r2SCAN+rVV10 run on isolated slab with 8 metal-atom layers built from bulk ferroelectric Pca21 Hf0.5Zr0.5O2 in the (101) orientation, [001] polar axis, Hf and Zr on alternating atomic planes, NH3 adsorbed on both surfaces at 1 per 37 Å² each (remark: not checked against measurements) finished: energy of the crystal that it was cut from relative to the bulk monoclinic (P21/c) phase = 38.7 meV per cation
PBEsol on r2SCAN+rVV10 geometries run on unsupported r-HfO2(111) film (R3, 5 cation layers), indexed on a 5.1 × 5.1 × 5.1 Å cell, with 2 × (O replaced by NH) on each face per 44 Å² cell, faces named by its polarization as cut (remark: not checked against measurements) finished: energy of the crystal that it was cut from relative to the bulk monoclinic (P21/c) phase = 192.5 meV per cation